Calculated properties

a mean-field microkinetic model on optB88-vdW//rev-vdW-DF2 (worse than guessing on published processes) predicts that thermal (plasma-free) ALD of Mo on Mo(110), Mo(C6H6)(CO)3 + NH3 chemistry (doses: 10 Pa for 2 s then 100 Pa for 10 s, with 5 s purges) (remark: this model missed its lab check; the model has no sink for the precursor's carbon, so any that stays limits growth; no growth of Mo, with solid C favoured; that may be false, as this functional puts deposition too far uphill; the precursor alone deposits more if its residues can form a compound; not yet steady) has a net growth per cycle (GPC) of Mo at 300 °C of 0.043 atoms/nm².

a mean-field microkinetic model on optB88-vdW//rev-vdW-DF2 (worse than guessing on published processes) predicts that thermal Mo3Si ALD on Si-terminated Mo3Si(110) with Mo(N(CH3)2)4 as the molybdenum precursor and SiH4 as the subsequent co-reactant (doses: 10 Pa for 2 s then 100 Pa for 10 s, with 5 s purges) (remark: this model missed its lab check; growth from the precursor alone may be false; the model has no sink for the precursor's carbon, so any that stays limits growth; saturation is unsure, as dense layers rebuild the surface; no growth of Mo3Si, with solid C favoured; that may be false, as this functional puts deposition too far uphill; the precursor alone deposits more if its residues can form a compound; not yet steady) has a net growth per cycle (GPC) of Mo at 100 °C of 0.046 atoms/nm² and a net growth per cycle (GPC) of Si at 100 °C of 0.091 atoms/nm².

a mean-field microkinetic model on optB88-vdW//rev-vdW-DF2 (worse than guessing on published processes) gives thermal ALD of MoSi2 on Si-terminated tetragonal MoSi2(112) from Mo(PF3)6, then SiCl4, then H2 (doses: 10 Pa for 2 s then 100 Pa for 10 s then 100 Pa for 10 s, with 5 s purges) (remark: this model missed its lab check; no growth of MoSi2; that may be false, as this functional puts deposition too far uphill) a net growth per cycle (GPC) of Mo at 400 °C of 0.00 atoms/nm² and a net growth per cycle (GPC) of Si at 400 °C of 0.00 atoms/nm².